Simulation summary

Formula & System & Method & Remark & Shortest nonbonded distance from Cl of the adsorbed species to W of the substrate surface [Å] & Largest change in Si-Si bond length on adsorption [Å] & Largest change in Si-Cl bond length on adsorption [Å] \\
\hline
Si2Cl6 on W(110) bearing a (2×1) half layer of O at threefold sites & coverage 0.88 × 10¹⁴ cm⁻², molecular state & r2SCAN+rVV10 & at best metastable, as a reacted form is lower in r2SCAN+rVV10 & 3.58 & 0.037 & 0.008 \\